Simulation summary

an O vacancy near the interface of HfO2/SiO2 on Si0.75Ge0.25(001) strained to Si, 1.3 Å into the amorphous SiO2 from interface 1, the upper (001) face of Si0.75Ge0.25 against SiO2 by TASK (remark: one site in one model; shallow levels aren't counted) → stable charge from the valence band maximum to the conduction band minimum of Si$_{0.75}$Ge$_{0.25}$ 0.00 e
a regular Si-Si bond near the interface of SiO2 on Si0.75Ge0.25(001) strained to Si, 1.5 Å into the Si0.75Ge0.25 from interface 1 by TASK (remark: one site in one model; shallow levels aren't counted) → stable charge from the valence band maximum to the conduction band minimum of Si$_{0.75}$Ge$_{0.25}$ 0.00 e